{"formula": "γ′-AlCu3", "case": "with lattice parameters ordered a < b", "xc": "RPBE", "remark": "not checked against measurements", "electron-phonon coupling constant λ": 0.290, "λtr along the a axis": 0.268, "b-axis transport EPC constant": 0.290, "transport electron-phonon coupling constant λtr along c": 0.302, "ω_log [meV]": 16.8}
{"formula": "Sm-type lithium", "xc": "DFT-PBEsol", "remark": "not checked against measurements", "electron-phonon coupling constant λ": 0.384, "λtr along the a axis": 0.396, "transport electron-phonon coupling constant λtr along c": 0.400, "ω_log [meV]": 20.0, "experiment": "Li (phase not stated): electron–phonon coupling constant 0.4 (recommended thermodynamic lambda)"}
{"formula": "A15 trimolybdenum silicide", "sg": "Pm-3n", "xc": "r2SCAN with spin–orbit coupling", "remark": "not checked against measurements", "electron-phonon coupling constant λ": 0.431, "transport e-ph coupling strength λtr": 0.413, "ω_log [meV]": 25.1}
{"formula": "B2 RuGa", "sg": "Pm-3m", "xc": "RPBE", "remark": "not checked against measurements", "electron-phonon coupling constant λ": 0.627, "transport e-ph coupling strength λtr": 0.765, "ω_log [meV]": 13.1}